DFT results

Task: estimate the r2SCAN+rVV10 on rescaled r2SCAN geometries result for Cl trapped at a vacancy of C in TaC (Fm-3m) (remark: not checked against measurements; the small cell strains the interstitial, raising its energy).
Answer: log10 of the vacancy concentration per host atom required to trap 50% of the Cl at 100 °C -75.1, log10 of the vacancy concentration per host atom required to trap 50% of the Cl at 400 °C -41.3 and log10 of the vacancy concentration per host atom required to trap 50% of the Cl at 800 °C -25.6

Q: What does RPBE on rescaled r2SCAN geometries give for Cl trapped at a vacancy of Ti in TiN (Fm-3m) (remark: not checked against measurements; the small cell strains the interstitial, raising its energy)?
A: The log10 of the vacancy concentration per host atom required to trap 50% of the Cl at 100 °C is -29.9, the log10 of the vacancy concentration per host atom required to trap 50% of the Cl at 400 °C is -16.6 and the log10 of the vacancy concentration per host atom required to trap 50% of the Cl at 800 °C is -10.3.

Q: What does r2SCAN+rVV10 on rescaled r2SCAN geometries give for the bound Cl–vacancy pair, with the vacancy on the Cu site, in copper dialuminide (I4/mcm, no. 140) (remark: not checked against measurements)?
A: The log10 of the vacancy concentration per host atom required to trap 50% of the Cl at 100 °C is -11.3, the log10 of the vacancy concentration per host atom required to trap 50% of the Cl at 400 °C is -6.9 and the log10 of the vacancy concentration per host atom required to trap 50% of the Cl at 800 °C is -4.9.